Calculated properties

formula & method & result \\
\hline
VPd2 on O-terminated diamond(001) & DFT (r2SCAN) & energy per unit interface area -2.74 J/m2 \\
half-Heusler lithium zinc phosphide (110) on a cubic strontium fluoride (110) substrate & r²SCAN+rVV10 with HSE06 band edges & ΔE$_{v}$ (LiZnP relative to SrF$_{2}$) 6.52 eV; ΔE$_{c}$ (LiZnP relative to SrF$_{2}$) -0.69 eV \\